DFT results

Compound & Symmetry & System & Functional & Remark & Step dipole per period along the edge (positive values lower the work function) [D] \\
\hline
molybdenum disilicide (MoSi$_{2}$) & - & step along [3-31] on the (110) surface, C11b structure, unreconstructed, one layer high, from the vicinal (3 2 -3) surface with terraces 5.6 Å wide & PBEsol & such dipoles came out smaller than the few measured ones & -0.047 \\
nickel disilicide (NiSi$_{2}$) & - & B step (close-packed, with a triangular microfacet) on the (111) surface, fluorite structure, unreconstructed, terrace ending in a whole Si-Ni-Si layer, one layer high, from the vicinal (221) surface with terraces 11.0 Å wide, second lowest-energy edge termination in PBEsol at midway chemical potentials, whose least coordinated atom is Ni with 4 neighbours, with 1 fewer Si atom per period than the crystal and its terraces would have & RPBE on rescaled PBEsol geometries & rough, as it depends on the slab's thickness; such dipoles came out smaller than the few measured ones & -0.057 \\
molybdenum (Mo) & #229 & step along [1-10] on the (110) surface, unreconstructed, monatomic step, from vicinal (7 7 -2), terrace width 10.9 Å & LDA on rescaled PBEsol geometries & such dipoles came out smaller than the few measured ones & 0.350 \\
ruthenium aluminide (RuAl) & #221 & step along [1-10] on the (110) surface, single-height unreconstructed steps separated by 11.9 Å terraces on (4 4 -1), edge termination ranked second in stability by PBEsol at the centre of the chemical potential window, lowest coordination number 7 on Ru, 0.5 Al atoms missing per period with respect to bulk and terraces & LDA on rescaled PBEsol geometries & rough, as it depends on the slab's thickness; such dipoles came out smaller than the few measured ones & -0.016 \\
copper (Cu) & #225 & step along [001] on the (110) surface, unreconstructed, monatomic step, from vicinal (210), terrace width 3.8 Å & RPBE on rescaled PBEsol geometries & such dipoles came out smaller than the few measured ones & 0.029 \\
Rh & Fm-3m & A step (close-packed, with a square microfacet) on the (111) surface, unreconstructed, one layer high, from the vicinal (335) surface with terraces 8.5 Å wide & r²SCAN+rVV10 on rescaled PBEsol geometries & such dipoles came out smaller than the few measured ones & 0.150 \\
ruthenium (Ru) & #194 & close-packed steps (A and B in turn) on the (0001) surface, stepped (01-19) face without reconstruction, monolayer steps, 10.5 Å terrace width, two alternating step edges averaged & r²SCAN+rVV10 on rescaled PBEsol geometries & such dipoles came out smaller than the few measured ones & 0.204 \\
nickel monoaluminide (NiAl) & #221 & step along [001] on the (110) surface, single-height unreconstructed steps separated by 14.2 Å terraces on (430), edge termination ranked second in stability by PBEsol at the centre of the chemical potential window, lowest coordination number 8 on Ni, 0.5 Al atoms missing per period with respect to bulk and terraces & LDA on rescaled PBEsol geometries & such dipoles came out smaller than the few measured ones & 0.078 \\
tantalum (Ta) & #229 & step along [001] on the (110) surface, unreconstructed, monatomic step, from vicinal (320), terrace width 11.6 Å & LDA on rescaled PBEsol geometries & such dipoles came out smaller than the few measured ones & 0.422 \\
cobalt disilicide (CoSi$_{2}$) & - & open step along [11-2] on the (111) surface, fluorite structure, unreconstructed, full Si-Co-Si trilayer termination, stoichiometric single-layer step on vicinal (375), terrace width 9.4 Å, second most stable edge in PBEsol at midpoint chemical potentials, lowest-coordinated edge atom 5-fold Si & r²SCAN+rVV10 on rescaled PBEsol geometries & such dipoles came out smaller than the few measured ones & 0.475 \\
aluminum (Al) & #225 & B step (close-packed, with a triangular microfacet) on the (111) surface, unreconstructed, monatomic step, from vicinal (221), terrace width 8.2 Å & r²SCAN+rVV10 on rescaled PBEsol geometries & rough, as it depends on the slab's thickness; such dipoles came out smaller than the few measured ones & -0.005 \\